Computed values

compound	space group	system	theory	remark	result	experiment
In3YAl2N6	Cm	-	DFT-PBE	-	direction-averaged hole mass mh (harmonic mean) 1.344 m_0	-
rutile ZnF₂	-	-3% axial strain in the [001] direction	DFT-PBE	doubtful	direction-averaged hole mass mh (harmonic mean) 1.692 m_0	-
GeSiO₄	P2₁	-	DFT-PBE	-	direction-averaged hole mass mh (harmonic mean) 2.551 m_0	-
Pb₅STe₄	I4/mmm	-	DFT (r2SCAN)	-	direction-averaged hole mass mh (harmonic mean) 0.118 m_0	-
Mg₂HgPAs	P3m1	-	mBJ	-	direction-averaged hole mass mh (harmonic mean) 0.269 m_0	-
Cs2AgBiCl6 double perovskite	Fm-3m	-3.6% biaxial strain in the (111) plane, other dimensions held	DFT-PBE	-	direction-averaged hole mass mh (harmonic mean) 0.406 m_0; elastic strain energy 16.52 meV per atom; ⟨σ∥⟩ (tension positive) -2.331 GPa	-
scrutinyite-type SnO₂	-	-	GLLB-SC	doubtful	direction-averaged hole mass mh (harmonic mean) 1.739 m_0	-
TiSi3O8	P3m1	+3% biaxial strain in the (10-10) plane	DFT (LDA)	-	direction-averaged hole mass mh (harmonic mean) 1.401 m_0	-
RuO₄	C2/c	-1.5% (100) biaxial strain	rev-vdW-DF2	doubtful	direction-averaged hole mass mh (harmonic mean) 2.624 m_0	-
HfSnSi₂O₈	I4̄m2	-1% axial strain in the [001] direction	DFT-PBEsol	-	direction-averaged hole mass mh (harmonic mean) 2.233 m_0; elastic strain energy 1.311 meV per atom; axial stress under uniaxial loading (tensile positive) -3.794 GPa	-
Na₄H₃F	Pm3̄m	+1% axial strain in the [110] direction	DFT-PBEsol	doubtful	direction-averaged hole mass mh (harmonic mean) 1.398 m_0	-
HfZrS₂Se₂	Cm	+0.75% axial strain in the [001] direction	PBE+D3(BJ)	-	direction-averaged hole mass mh (harmonic mean) 0.301 m_0; elastic strain energy 0.449 meV per atom; axial stress under uniaxial loading (tensile positive) 0.887 GPa	-
zinc blende AlSb	-	-1% axial strain in the [111] direction	DFT (r2SCAN)	-	direction-averaged hole mass mh (harmonic mean) 0.208 m_0	unstrained AlSb (zincblende, F-43m): hole mass = 0.4 m_e (300 K)
MgGeO₂	P4mm	-	rev-vdW-DF2	-	direction-averaged hole mass mh (harmonic mean) 1.465 m_0	-
NaAg3I4	P-43m	+1.5% biaxial strain in the (001) plane, other dimensions held	DFT-PBEsol	-	direction-averaged hole mass mh (harmonic mean) 0.543 m_0; elastic strain energy 2.295 meV per atom; ⟨σ∥⟩ (tension positive) 0.733 GPa	-
SnGeSSe	Pm	+3% (001) biaxial strain	r²SCAN+rVV10	doubtful	direction-averaged hole mass mh (harmonic mean) 0.471 m_0	-
Y₂AlN₃	Immm	-	optB88-vdW	-	direction-averaged hole mass mh (harmonic mean) 0.438 m_0	-
Al₄N₃P	P6̄m2	-	vdW-DF	-	direction-averaged hole mass mh (harmonic mean) 1.490 m_0	-
CdSn₅S₆	Pm	-	DFT (LDA)	-	direction-averaged hole mass mh (harmonic mean) 0.333 m_0	-
HfSSe	-	sheet, +1.5% biaxial strain in its plane	rSCAN	-	direction-averaged hole mass mh (harmonic mean) 0.234 m_0; elastic strain energy 4.948 meV per atom; average in-plane stress (tensile positive) 1.373 N/m	-
NaAsF4	R-3m	-	r²SCAN+D3(BJ)	-	direction-averaged hole mass mh (harmonic mean) 3.418 m_0	-
Zn₄S₃Te	Cm	-	DFT-PBEsol	doubtful	direction-averaged hole mass mh (harmonic mean) 0.324 m_0	-
open-framework Si (Si24)	Cmcm	+1.5% biaxial strain in the (100) plane	GFN1-xTB (tight binding)	-	direction-averaged hole mass mh (harmonic mean) 0.455 m_0; elastic strain energy 4.976 meV per atom; ⟨σ∥⟩ (tension positive) 2.180 GPa	unstrained Si (phase not stated): hole mass = 0.16 m_e (smallest effective mass)
GeTi2O6	C2	-	DFT-PBEsol	doubtful	direction-averaged hole mass mh (harmonic mean) 2.689 m_0	-
KZnLaH₆	P3m1	-	DFT-PBE	-	direction-averaged hole mass mh (harmonic mean) 0.363 m_0	-
MoSeTe	P6̄m2	-	DFT-PBE	doubtful	direction-averaged hole mass mh (harmonic mean) 0.948 m_0	-
Zr₃SiO₈	Amm2	lattice fixed to that of Zr₃TiO₈	DFT (r2SCAN)	-	direction-averaged hole mass mh (harmonic mean) 2.901 m_0	-
SnSi₄C₅	P3m1	-	PBE+D3	-	direction-averaged hole mass mh (harmonic mean) 0.600 m_0	-
ZnAl₂O₄ spinel	Fd3̄m	+1.5% (001) biaxial strain	revPBE	-	direction-averaged hole mass mh (harmonic mean) 0.896 m_0; elastic strain energy 3.265 meV per atom; ⟨σ∥⟩ (tension positive) 3.466 GPa	-
Pb₂TiSnO₆	I4mm	+1.6% (001) biaxial strain	DFT (LDA)	doubtful	direction-averaged hole mass mh (harmonic mean) 1.603 m_0	-
Li₂Co₃NbO₈	R3̄m	-3% axial strain along [11̄00] at fixed cross-section	DFT-PBE	doubtful	direction-averaged hole mass mh (harmonic mean) 2.488 m_0	-
MgZn₃O₄	Pmm2	+1.6% axial strain along [100] at fixed cross-section	DFT (r2SCAN)	doubtful	direction-averaged hole mass mh (harmonic mean) 0.702 m_0	-